{"formula": "rhombohedral Sr₂LaRh(112̄0) slab", "sg": "R3m", "case": "4.1 Å slab", "xc": "DFT-r2SCAN", "remark": "doubtful: the cells may differ in a second way, such as a distortion that only some of them made, so their differences needn't come from the stated change", "γ_surf [J/m²]": 0.42}